Simulation summary

Formula	Space group	System	Method	Remark	Magnetic moment per atom [Bohr magnetons per atom]	experiment
trigonal In3Gd2Yb	P-3m1	-	PBEsol	-	2.4	-
Fe3As	Pm-3m	(111) surface, 4.1 Å film	MS-B86bl	-	1.9	-
RbMn2Cr3S8	Cm	-	PBEsol	-	1.0	-
rhombohedral VNb3Te8	R-3m	two-dimensional crystal, 3 layers	r2SCAN+D3(BJ)	not the ground state	0.2	-
CaCo4As2	P42/mnm	-	HISS	doubtful: the cells may be in different spin or electronic states, so their differences needn't come from the stated change	1.0	-
tetragonal AlFe5Mn2	I4/mmm	-	HISS	doubtful: the run may have ended in a false, metastable or unconverged electronic or spin state	2.2	-
(100) tetragonal CoFeBaP2 surface	I-4m2	7.4 Å film	r2SCAN	doubtful	0.3	-
Nb2Pt	-	(101) film, about 12 Å thick, with V for the outermost Nb	HSE12s	-	0.2	-
L21 AlCo2Nb	-	-	optPBE-vdW	-	0.5	saturation moment per atom 0.338 μB (L2_1)
(110) tetragonal RhCr surface	P4/mmm	5.5 Å film	PBEsol	doubtful	0.5	-
(100) tetragonal AlNiCo2 surface	I-4m2	9.1 Å film	LDA	-	0.6	-
TaFeTe2	P3m1	sheet, 1 layer	optB86b-vdW	-	0.2	-